Computed values

Formula	Space group	Theory	Average volume per atom [Å³/atom]
Co₁₀ThY	P6/mmm, No. 191	r2SCAN	14.0
SrLaCuTe3	Pnma	r2SCAN	32.3
NbXeF₇	P1̄, No. 2	r2SCAN+rVV10	16.6
BaLa2ZnTe5	I4/mcm	r2SCAN+rVV10	32.9
Al₂SF₄	P4₂/n, No. 86	r2SCAN	12.4
Os₇Si₈	R3, No. 146	r2SCAN	13.7
YSn2O3Cl	P4/nmm	r2SCAN+rVV10	17.3
Li₂₅K₄	I4̄3m, No. 217	r2SCAN	27.6
VNbO₄	Pbcn, No. 60	HSE06	10.7
LuCo4Si2	P42/mnm	r2SCAN	12.9
Pb2RuO6	P42/mnm	r2SCAN	13.0
GaMg₂AgSe₄	Pmn2₁, No. 31	r2SCAN	25.6